First-principles data

crystal, symmetry, system, theory, remark, result
RhAuIn4, -, "(101) film, about 7 Å thick ({111} on the underlying cubic axes), with Ga for the outermost In", HSE06, doubtful, density of states N(E) averaged over approximately E_F ± 0.2 eV 0.519 states/eV per atom
ordered Sn0.25Ge0.75, Cmcm, "(0 0 1) facet, 8.3-Å-thick slab passivated with hydrogen", PBEsol+D3(BJ), -, ionisation energy 4.42 eV
MgAu2Bi intermetallic, P4/mmm, "(1 1 0) facet, t_film = 12.1 Å", PBEsol, -, surface formation energy 0.67 J m-2
RbLi2SbBr6, R-3, -, r²SCAN, -, average electron effective mass 0.85 m_e
In2SnTeO8, Cmmm, "(0 1 0) facet, t_film = 3.5 Å", PBEsol, -, ionisation energy 6.60 eV
Föppl-structure LiO, -, "copper substituting for lithium (Cu_Li) (site 2 of 2), 25% Cu doping", r²SCAN, -, unit-cell edge length a 2.965 Å; cell parameter along the c axis 8.658 Å; mean dopant-site bond length (CN = 6) 2.086 Å
ordered Mg0.25Cd0.75S, P-43m, -, HSE06, -, Debye temperature Θ_D from the average sound velocity 248.7 K
D022 VAl3, -, "iron substituting for vanadium (Fe_V), 11.1% Fe doping", PBEsol, -, density of states N(E) averaged over approximately E_F ± 0.4 eV 0.338 states/eV per atom; spin polarization around the Fermi energy -4.14 %; total spin magnetic moment of the cell 2 μB; maximum spin magnetic moment on a single atom 1.652 μB
Nb3Se2, -, sheet, PBEsol, -, E_vac − E_F 4.02 eV
Ga2Si2O7, P2_1/c, "(0 1 0) facet, t_film = 9.4 Å", r²SCAN, -, calculated minimum direct energy gap 3.411 eV
V2Pd5 intermetallic, C2/c, "(1 0 0) facet, t_film = 12.1 Å", HISS, -, net magnetic moment μ 0.83 μB/atom
MoRh2Zn intermetallic, P4/mmm, -, r²SCAN, -, formation energy -0.34 eV atom⁻¹